DFT results

Si2H6(ads) on TaSi2(10-12) (Si-term., 7.9 CH3O/nm² preadsorbed) (simulation cell of 1.53 nm² in the surface plane) was studied in r2SCAN+rVV10//rev-vdW-DF2 (remark: the same calculation in rev-vdW-DF2 missed its lab check on clean surfaces; the surface itself rearranges; the layer rearranges into a lower form than its reference; an adsorbed state may be short-lived; it may split as it lands; an adsorbate has partly split; the layer has a lower arrangement that the search missed; the search may have missed a lower arrangement of the layer; may include a further rebuilding of the surface; it binds differently on the clean surface), where its coverage-induced change in adsorption energy from the clean surface (positive if weaker) equals 1.30 eV.